- tungsten substituted for silicon at the (112)[11̄0] symmetrical tilt grain boundary in C11b-structured MoSi₂, lowest-energy site, one solute atom per 0.82 nm²: r²SCAN shortest W-Si distance from the solute 2.41 Å, shortest W-Mo distance from the solute 2.60 Å, Bader charge of the W solute 0.31 e, Voronoi volume of the W solute 16.1 Å³
- W substituting for Ti at the (131) twin boundary in C54 TiSi2, most stable site, one solute atom per 0.73 nm², with a the shortest axis and c the longest: r²SCAN shortest W-Si distance from the solute 2.55 Å, shortest W-Ti distance from the solute 3.15 Å, Bader charge of the W solute 0.16 e, Voronoi volume of the W solute 14.1 Å³